First-principles data

Within HSE06 on r2SCAN geometries, an In atom (bonded to 6 O; 3.95 Å from the defect) at an O vacancy holding one H (charge -1; as H on metal; the missing O was bonded to 1 In, 1 Ga and 1 Zn; nearest metals Ga at 1.6 Å, In at 1.9 Å, Zn at 1.9 Å, Ga at 3.2 Å and In at 3.5 Å) in amorphous InGaZnO4 cooled from the melt at 3 K/ps (remark: such values missed their lab check, which had only other elements; a learned potential made the glass; metals trap two of the electrons, and in HSE06 such forms are almost never as stable as charge +1; includes a lasting rearrangement of the glass; the sign means little, as η is near 1) is found to have a ¹¹⁵In NQCC (C_Q) of 116 MHz.